Formula & Space group & Case & Method & Remark & Result \\
\hline
GeAsSe & Pnna & Li at an interstitial site & HSE & this charge state isn't settled & distance between Li and its nearest neighbor Se in the +1 charge state 2.53 angstrom; distance between Li and its nearest neighbor Se in the -1 charge state 2.53 angstrom \\
In-Ga-Zn oxide (amorphous, 1:4:1 metal atomic ratio) & - & O atom (bonded to 2 Ga and 1 Zn; 3.97 Å from the defect) at interstitial H (charge +1; as a hydroxyl; nearest metals Ga at 2.3 Å, Zn at 2.4 Å, Zn at 2.4 Å, Ga at 2.7 Å and Ga at 3.0 Å) & HSE06 on r2SCAN geometries & such values missed their lab check; a learned potential made the glass; the sign means little, as η is near 1 & electric quadrupole coupling constant C_Q of the O-17 nucleus 3.65 MHz \\
V & Im$\bar{3}$m & F$_{i}$ diffusion & r2SCAN+rVV10 on rescaled r2SCAN geometries & not checked against measurements; run without spin, though r2SCAN would give the crystal moments & activation barrier for 3D migration neglecting zero-point vibrational energy 0.71 eV; ZPE-corrected 3D migration barrier (ZPE from r2SCAN) 0.71 eV \\
bare (010) face of beta-phase Ga$_{2}$O$_{3}$ & - & top Ga atom (originally bonded to 3 O) carrying 3 Cl and 1 N2H4 (the surface has 3 H on its O atoms), periodic surface cell, 1.37 nm² in area & r2SCAN+rVV10 & a state may be metastable; the surface is metastable, as it has a lower form & atoms-in-molecules (AIM) Bader charge of Ga 1.84 e; Σq_Bader over the ligands -1.72 e; outward displacement of the Ga atom 1.88 angstrom; minimum Ga-surface bond length 1.90 angstrom; remaining surface coordination of the Ga atom, ligands excluded 2 \\
the reaction SiH2OC(CH3)(CHC(CH3)(O))* → acac* + SiH2* on Rh(100) & - & acac: acetylacetonate & optB88-vdW//rev-vdW-DF2 & the same calculation in rev-vdW-DF2 missed its lab check; the saddle is mainly another motion than the bond's breaking; a reactant or product has no intact minimum; further bonds break past the saddle & reaction barrier measured from the adsorbed reactant 0.10 eV \\
reaction NiCp(NO)(g) + 5 O2(g) → Ni(s) + 5 CO2(g) + 3/2 H2(g) + 1/2 N2(g) + H2O(g) & - & - & r2SCAN+rVV10//rev-vdW-DF2 & this method missed its lab check, putting depositions too far uphill & ΔE$_{elec}$ of reaction -22.61 eV; Δ$_{r}$G at 200 °C, p$_{i}$ = 1 bar for every gas -23.81 eV; Δ$_{r}$G at 300 °C, p$_{i}$ = 1 bar for every gas -24.03 eV; Δ$_{r}$G at 400 °C, p$_{i}$ = 1 bar for every gas -24.26 eV \\
Ge(100)-(2×1):H (one H on each dimer atom) after adsorbing 2.3 HCl per nm² & - & periodic surface cell, 1.28 nm² in area & r2SCAN+rVV10 & a rebuilt layer, which a real surface needn't reach; from a provisional projection & mean Cl-Ge ICOHP for added Cl bonded to 1 Ge -6.08 eV; mean BO(Cl–Ge) by ICOBI, added Cl bonded to 1 Ge 0.86 \\
a-WO$_{3}$ & - & reaction W-O + NH3 → W-NH2 + H-O of one molecule with one W-O bond, representative W–O bond, 1.7 Å long, attacked W 5-coordinated by O, leaving O 1-coordinated by W & r2SCAN on r2SCAN+rVV10 geometries & the same calculation in r2SCAN+rVV10 missed its lab check on reaction energies; a learned potential made the glass; its cells are open ones, with large voids; the search is unsure in glasses with a metal; the attacked bond doesn't fully break & reaction energy relative to the gas-phase molecule and the pristine glass (negative = exothermic) -0.24 eV \\
InAs & - & Al at an interstitial site, defects of charge +3, ignoring scattering from mobile carriers & PBEsol (partly with r2SCAN force constants) + T-matrix and Boltzmann transport & the same calculation in r2SCAN missed its lab check on dopants that give free carriers; the defect's scattering is probably a little low; the host's gap nearly or wholly closes in this functional & defect concentration n$_{d}$ that lowers κ$_{L}$ by 10% at 300 K 7.1e+18 cm⁻³; defect concentration n$_{d}$ that lowers κ$_{L}$ by 50% at 300 K 1.5e+20 cm⁻³ \\
C interstitial (C_i) near the interface, nitrided SiO$_{2}$ on 4H-SiC polar faces & - & 5.6 Å into the amorphous SiO2 from interface 2, the C face, (000-1), of 4H-SiC against nitrided SiO2, bonded to 2 O + 1 Si at charge +2, bonded to 1 O + 2 Si at charge -2, Fermi level at the VBM of 4H-SiC, against graphite & HSE & one site in one model; includes a wider rearrangement of the stack; its rebonding leaves an atom further out short of a bond; involves a charge that breaks a bond of the interface's own; not converged with the cell's size; not checked against measurements & defect formation energy E$_{f}$ for q = -2 9.78 eV \\
reaction Ru(acac)2(CO)2* → Ru(acac)2(CO)* + CO* on Al/Ru-terminated RuAl(110) & - & acac: acetylacetonate & r2SCAN+rVV10//rev-vdW-DF2 & this method puts whole depositions too far uphill; the slab's lower magnetic state isn't used & energy change of the surface reaction, each species adsorbed on its own -1.41 eV \\
amorphous Si$_{28}$B$_{6}$P$_{4}$O$_{75}$ (BPSG, 3 B : 2 P : 14 Si) & - & reaction Si-O + HBr → Si-Br + H-O of one molecule with one Si-O bond, at a typical Si–O–Si linkage of 142°, breaking bond 1.62 Å, target Si bonded to 4 O, leaving O to 2 Si & transition-state theory on r2SCAN+rVV10 & not checked against measurements; the glass is a bond-switching model; may be several orders of magnitude too high; rough, as the saddle's unstable mode wasn't resolved; the attacked bond doesn't fully break; no tunnelling or back reaction & intrinsic rate constant at 25 °C with the molecule in place at the bond (log10 of the value in s⁻¹) -25.0; log10 of the rate in s⁻¹, normalized per bond, at the equilibrium gas loading for 1 bar and 25 °C -25.1 \\
Ag-doped (21$\bar{3}$1) twin boundary in hcp Ru & - & substitutional at Ru site, 1.07 solute atoms/nm² & r2SCAN + Landauer transport & this method missed its lab check on pure metals' clean boundaries; may not be converged & solute-induced increase in specific grain boundary resistance 0.042 fΩ m²; specific resistance (resistance × area) 0.809 fΩ m²; mean probability of electron backscattering at the interface 55.1 %; Landauer conductance divided by cross-sectional area 0.6811 ×10¹⁵ S/m² \\
Si3H8 adsorbed on Si-terminated CoSi2(111) precovered with 2.7 Me-amd per nm² & - & 1.49 nm² cell, Me-amd: N,N'-dimethylacetamidinate & RPBE//rev-vdW-DF2 & the same calculation in rev-vdW-DF2 missed its lab check on clean surfaces; the layer has a lower arrangement that the search missed & chemisorption or physisorption energy (negative if bound) 0.47 eV \\
In-Ga-Zn oxide (amorphous, 2:1:2 metal atomic ratio) & - & Ga atom (bonded to 4 O; 3.42 Å from the defect) at an O vacancy (charge +2; the missing O was bonded to 2 In and 1 Zn; nearest metals In at 2.3 Å, Zn at 2.6 Å, Zn at 2.8 Å, In at 2.9 Å and Zn at 3.2 Å) & r²SCAN & such values missed their lab check; a learned potential made the glass & ⁷¹Ga quadrupolar coupling constant C_Q 18.4 MHz; asymmetry η$_{Q}$ of the quadrupole coupling tensor 0.27 \\
bare monoclinic HfO$_{2}$($\bar{1}$11) & - & reaction H2 → H* + H* (dissociative adsorption), simulation box cross-sectional area: 1.31 nm2 & r2SCAN+rVV10 & not checked against measurements & adsorption energy prior to reaction (negative values indicate binding) -0.22 eV; relative energy of the product (non-interacting reactants taken as zero) 0.17 eV; E$_{product}$ − E$_{separated}$ reactants at the lowest-energy site found 0.10 eV \\
Σ5 [001]-axis symmetric tilt grain boundary with (210) boundary plane in fcc Ir & - & mode I loading normal to the GB, 0 K, lateral lattice clamped, bicrystal with 30 sites, narrowest span 3.9 Å, interboundary distance 13 Å, 450 eV cutoff & r²SCAN & less sure, as a step didn't converge; a rearranged structure's, as it gave way in part first, so it may depend much on the loading steps & mean lateral stress at the highest normal stress, tension positive 17.5 GPa \\
hexagonal La2O3 & P-3m1 & Zr migration by the interstitial mechanism, path: the lowest for long-range travel within one plane, charge +2 & GGA-PBEsol & not checked against measurements & activation energy for migration 2.21 eV \\
2H-WS2 & P63/mmc & N on S's site, 2H polytype, at the measured lattice, charge 0, C3v symmetry, local vibrational mode: the highest of 3 & r²SCAN & - & ν$_{harm}$(¹⁵N) − ν$_{harm}$(¹⁴N) for isotopic substitution of the defect N -18.8 cm-1 \\
ordered Hf$_{0.5}$Zr$_{0.5}$O$_{2}$ & Pc & C-on-O substitution, on the O sublattice with 2 Hf and 2 Zr neighbours, average bond length 2.19 Å, total magnetization 1 μB for q = +3 and 0 μB for q = +2 & r²SCAN & it has rearranged away from the named sites; such energies were too low in their lab check & E$_{em}$^vert (e⁻ capture, initial q = +3) 1.27 eV; optical ionization energy (vertical) for electron detrapping from charge +2 3.40 eV \\
amorphous In-Ga-Zn oxide (In:Ga:Zn = 4:1:1) & - & O atom (neighbours Ga at 1.83 Å (which has 4 O), In at 2.06 Å (5 O), In at 2.11 Å (5 O); 2.66 Å from the defect) at an O vacancy (charge +2; the missing O was bonded to 2 In and 1 Ga; nearest metals In at 2.3 Å, Ga at 2.6 Å, In at 2.8 Å, Zn at 3.0 Å and In at 3.8 Å), 1 eV broadening, energy scale calibrated to ZnO's measured peak & r2SCAN with a full core hole & such values missed their lab check; a learned potential made the glass & rising-edge energy at 0.25 Mb in the O K-edge absorption spectrum 531.76 eV; intensity-weighted mean energy of the O K-edge absorption (528–548 eV) 538.38 eV; 1st peak energy in O K-XANES (of 3 peaks) 533.4 eV; energy of the 2nd of 3 maxima in the oxygen K-edge X-ray absorption spectrum 537.2 eV; photon energy at the 3rd of 3 O K-edge absorption maxima 539.1 eV \\
P replacing In near the interface between pseudomorphic In$_{0.5}$Ga$_{0.5}$As and the InP(001) substrate & - & 6.8 Å inside the InP layer from interface no. 1, 4-fold P coordination & HISS & one site in one model; the same calculation in HSE06 missed its lab check & Fermi level position above the In$_{0.5}$Ga$_{0.5}$As VBM where the stable charge state changes between +2 and +1 0.60 eV; Fermi level position above the In$_{0.5}$Ga$_{0.5}$As VBM where the stable charge state changes between +1 and 0 0.74 eV \\
clean (10$\bar{1}$0) surface of GaN & - & surface Ga atom (bonded to 3 N, and to Co of the adsorbate; 0.1 Å above the adsorbate-free surface's top heavy atom) beside intact adsorbed CoCp(CO)2, coverage 1.01 × 10¹⁴ cm⁻² & r2SCAN ΔSCF on r2SCAN+rVV10 geometries & its lab check passed, but had no case like this & Ga 2p3/2 core-level shift with respect to the substrate line 0.46 eV; Ga 2p3/2 BE shift from the substrate line (initial-state part only) 0.64 eV; core-hole screening contribution to the Ga 2p3/2 BE shift relative to the substrate signal -0.18 eV \\
low quartz (SiO$_{2}$) & - & Si vacancy complexed with a Zr-on-Si substitution, lowest-energy configuration for each charge state & r²SCAN & not checked against measurements & (0/1-) acceptor level above the valence band 1.59 eV \\